Rb2PdI3Cl [Amm2]; r2SCAN+rVV10; average volume per atom: 39.8 Å^3/atom
SrAu3In3 [#59]; DFT (r2SCAN); calculated density: 10.33 g/cm3; formation energy ΔEcp relative to the most competing phases: -30 meV per atom; E_coh per atom: 3.31 eV per atom; total density of states (TDOS) at EF: 0.34 per eV per atom
Cs2AuTaS4 [#5]; r2SCAN+rVV10; calculated band gap: 2.58 eV
Li2CoOS [#51]; DFT (r2SCAN); maximum altermagnetic splitting ΔE_max: 0.42 eV; mean altermagnetic band splitting: 0.044 eV; stabilization energy of the best altermagnetic state over the best non-altermagnetic state: 0.0 meV per magnetic atom
hollandite-type KRu4O8; DFT (r2SCAN); calculated band gap: 0.00 eV
In4SnTeS4 [#160]; r2SCAN+rVV10; average volume per atom: 28.5 Å^3/atom
Na3BeH5 [#140]; DFT (r2SCAN); calculated density: 1.40 g/cm3; formation energy ΔEcp relative to the most competing phases: 2 meV per atom; E_coh per atom: 2.38 eV per atom
WMoCl6 [C2/c]; r2SCAN+rVV10; calculated density: 4.69 g/cm3; formation energy ΔEcp relative to the most competing phases: 32 meV per atom; E_coh per atom: 3.91 eV per atom
PbCrO(BO3) [#62]; DFT (r2SCAN); calculated density: 6.51 g/cm3; formation energy ΔEcp relative to the most competing phases: -22 meV per atom; E_coh per atom: 5.62 eV per atom
rocksalt rubidium bromide; HSEsol; calculated band gap: 5.40 eV [measured: band gap 7.4 eV (rocksalt)]
Ba4CoTi3O11 [Cmm2]; DFT (r2SCAN); calculated density: 5.99 g/cm3; formation energy ΔEcp relative to the most competing phases: 31 meV per atom; E_coh per atom: 6.16 eV per atom
CeScPSe [R3m]; DFT-PBE; maximum local moment m_max: 0.75 Bohr magnetons; μ_0M_s: 0.00 T; magnitude of the spin polarization at the Fermi level: 0.0 %; E(lowest non-FM order) − E(FM): -2 meV per magnetic atom
Na8ZrO6 [#148]; DFT (r2SCAN); net spin moment: 0.00 μB per atom
spinel cadmium chromite [#227]; DFT-PBE; net spin moment: 0.00 μB per atom
Co2NiGa2 [#139]; DFT (r2SCAN); calculated density: 8.87 g/cm3; formation energy ΔEcp relative to the most competing phases: 63 meV per atom; E_coh per atom: 4.14 eV per atom; total density of states (TDOS) at EF: 0.70 per eV per atom
NaCaAs [#62]; r2SCAN+rVV10; calculated density: 3.17 g/cm3; formation energy ΔEcp relative to the most competing phases: -46 meV per atom; E_coh per atom: 3.17 eV per atom